4H-carborundum, started as P63mc / non-SCC DFTB (tight binding) / total energy with respect to the R3m structure 3.43 meV atom⁻¹